Formula & System & Theory & Remark & Segregation energy from its most stable site in bulk Ru (negative if bound) (most stable site) [eV] \\
\hline
Al-decorated (21$\bar{3}$1) twin boundary of hcp-Ru & 1.07 solute atoms/nm² & RPBE & the same calculation in r2SCAN missed its lab check & -0.56 \\